r²SCAN predicts that an interfacial Si dangling bond with two Si and one Ge neighbours at HfO₂/SiO₂ on Si₀.₅Ge₀.₅(001) coherently strained to Si (0.5 Å into the Si0.5Ge0.5 from interface 1, the upper (001) face of Si0.5Ge0.5 against SiO2, total charge 0, reaction: Si• + H2 → Si-H + H) (remark: one path at one site in one model; the bonds that change differ from those named; the same calculation in HSE06 missed its lab check) has an E(separated products) − E(separated reactants) of 1.20 eV.
HISS predicts that a Ge_2Si≡Ge• centre near the interface of SiO₂ on relaxed Si₀.₂₅Ge₀.₇₅(001) (0.5 Å into the Si0.25Ge0.75 from interface 2, total charge 0, reaction: Ge• + HF → Ge-F + H) (remark: one path at one site in one model; not checked against measurements) has an E(separated products) − E(separated reactants) of 1.06 eV.
r²SCAN predicts that a C dangling bond (backed by three Si) near the interface of SiO2 on the polar faces of 4H-SiC (0.8 Å into the 4H-SiC from interface 2, the C face, (000-1), of 4H-SiC against SiO2, total charge 0, reaction: C• + H2 → C-H + H) (remark: one path at one site in one model; the same calculation in HSE06 missed its lab check) has an E(separated products) − E(separated reactants) of 0.39 eV.
RPBE predicts that a dangling bond of N3≡Ga• type near the SiO₂ interface with both polar faces of GaN (0.7 Å into the GaN from interface 1, the Ga face, (0001), of GaN against SiO2, total charge 0, reaction: Ga• + HF → Ga-F + H) (remark: one path at one site in one model; not checked against measurements) has an E(separated products) − E(separated reactants) of 1.18 eV.
RPBE gives an unsaturated bond on a Ga atom bonded to three N atoms, close to the interface of Al₂O₃ on Al₀.₂₅Ga₀.₇₅N(0001) (0.9 Å into the Al0.25Ga0.75N from interface 1, the Ga face, (0001), of Al0.25Ga0.75N against Al2O3, total charge 0, reaction: Ga• + HF → Ga-F + H) (remark: one path at one site in one model; not checked against measurements) an E(separated products) − E(separated reactants) of 1.01 eV.